Computed values

manganese gallium selenide (Mn2Ga2Se5), 2D sheet, two layers, parallel, Se over a deeper Se / rVV10 (remark: doubtful) / spin polarisation near the Fermi level -0.86 %
triclinic lutetium tantalum niobium oxide (Lu2TaNbO8) (space group No. 2), 2 + 2 superlattice / PBEsol (remark: doubtful) / electron effective mass 1.91 m_e